Computed values

Calculations on AlMe2Cl adsorbed on α-quartz SiO2(0001) with 9.7 F per nm² (coverage 0.70 per nm², intact) with r2SCAN+rVV10 (remark: not checked against measurements; at best metastable, as a reacted form is lower in r2SCAN+rVV10) yield an adsorption energy relative to ½ [AlMe2Cl]2 of 0.16 eV.